Simulation summary

Ti$_2$Te$_3$ [No. 148] by v2-sregTM => DOS near E$_F$ (about ±0.2 eV) 0.735 states/eV per atom
PrNiSi [P4/nmm] by SevenNet-0 (machine-learned potential) => volume 19.5 A^3/atom